- ordered Ge0.25Si0.75 (space group P-6m2, no. 187), biaxially strained by +1.5% in the (11-20) plane, cell otherwise fixed: Tersoff (force field) lowest optical phonon frequency at Γ (imaginary shown as negative) 86.97 cm⁻¹
- ordered KSn0.5Ge0.5O2 (space group C2, no. 5): PBEsol ΔE_f -1.65 eV per atom
- TeSe5 (space group C2, no. 5), biaxial ε_∥ = +1.2%, (001) plane: PBE+D3(BJ) d_max from Te to its first coordination shell 2.634 Å, strain along the (001) plane normal -0.706 %
- InGa3Al2N6 (space group Cm, no. 8): PET-OMAD-S (machine-learned potential) θ_D^el 603.8 K
- TiMoSeS (space group P3m1, no. 156), +1.5% [11-20] uniaxial strain: PBEsol cell length a 3.260 Å, c lattice constant 6.574 Å, mass per unit volume 6.927 g/cc, mean nearest-neighbor separation 2.458 Å, shortest Mo–neighbor distance in the first coordination shell 2.440 Å, d_max from Mo to its first coordination shell 2.607 Å
- NaTlF4 (space group R-3m, no. 166): HSE06@PBE theoretical direct gap E_g,dir 5.459 eV
- InGaSb2 (space group Cm), +2.4% biaxial strain in the (100) plane: PBEsol d_max from In to its first coordination shell 2.861 Å, strain along the (100) plane normal -1.327 %
- Zr3Cu4Pb2 (space group P-62m, no. 189): TPSS density of states within about 0.2 eV of the Fermi energy 0.448 states/eV per atom
- WMo3Se8 (space group Pmm2), -2.4% biaxial strain in the (010) plane: GFN1-xTB (tight binding) (remark: doubtful: it relaxed to a cell whose proportions differ from the given one's by over 8%) elastic strain energy 12.20 meV/atom, mean in-plane stress σ_∥ (positive = tensile) -4.283 GPa
- KLaZr2O6 (space group I-42m, no. 121), biaxial ε_∥ = +4.5%, (100) plane: PBEsol (remark: doubtful) average electron effective mass 1.37 m_e
- EuCO3 (space group R3m), at 12 GPa: PBE net spin moment 1.40 μB per atom
- Li8TiO6 (space group P63cm): LDA atomic volume 9.0 Å3/atom
- HfSnSe2Te2, two-dimensional crystal: PBE cell length a 3.875 Å, cell parameter along the b axis 7.026 Å, mean nearest-neighbor separation 2.761 Å, height difference Δz between the highest and lowest atoms 3.428 Å, shortest Se–neighbor distance in the first coordination shell 2.627 Å, d_max from Se to its first coordination shell 2.950 Å
- CdWMoO6, two-dimensional crystal: r2SCAN work function φ 4.69 eV
- MgBeZn2S4 (space group R3m, no. 160), -1.2% [1-100] uniaxial strain: PET-MAD-S 1.6 (machine-learned potential) elastic strain energy 0.822 meV/atom, uniaxial stress (+ tensile, − compressive) -1.102 GPa
- ordered Ge1.5Si1.5N4 (space group P-6, no. 174), at 10 gigapascals: mBJ theoretical electronic band gap 4.47 eV